N on O's site with added H near the interface of amorphous Al2O3 on bixbyite In2O3(001) (2.5 Å into the bixbyite In2O3 from interface 1) was studied in DFT-r2SCAN (remark: one site in one model; the passivant doesn't stay bonded at the defect; a lower electronic state wasn't relaxed; includes a wider rearrangement of the stack; an unsure charge correction; its depth differs with its charge; the same calculation in HSE06 missed its lab check), where its transition level above valence band of bixbyite In2O3 (+6/+5) equals 0.63 eV.